Calculated properties

r2SCAN gives LiY$_{4}$Al$_{3}$ in I4/mmm a volume of 23.9 Å³/atom.
r2SCAN gives the (112) surface of CsCuCdS2 in I-4m2 (remark: perhaps lowered by a distortion) a surface energy of 0.27 J/m2.
r2SCAN+rVV10 predicts that Pd$_{2}$Au$_{3}$In$_{3}$ in Pbam has a shear modulus of 25 GPa and a Young's modulus of 72 GPa.
r2SCAN, for the best-conducting or the mean polarisation gives Li$_{3}$Ir$_{2}$In$_{3}$ in R3m (remark: above a zero of ε1 at 5.00 eV that is too damped to count) an energy of the lowest plasmon for the best-conducting or the mean polarisation of 12.63 eV.
r2SCAN gives SrMgPt in Pnma a spin polarisation of the current, negative for the minority spin of 0.00 %, a lowest plasma frequency of any direction of 3.36 eV, a highest plasma frequency of any direction of 4.06 eV, a resistivity times mean free path of 24.1 10⁻¹⁶ Ω m², a resistivity times mean free path, along the best axis of 19.8 10⁻¹⁶ Ω m² and a resistivity times mean free path, along the worst axis of 27.8 10⁻¹⁶ Ω m².
r2SCAN gives the (112) face of LaPd$_{2}$Al$_{2}$ in P4/nmm a surface energy of 1.19 J/m2.
r2SCAN predicts that ThAuSi in P-6m2 has a shear modulus of 66 GPa and a Young's modulus of 168 GPa.
r2SCAN gives the (20-1) surface of Ag2Ga2SeS3 in C2 a surface energy of 0.43 J/m2.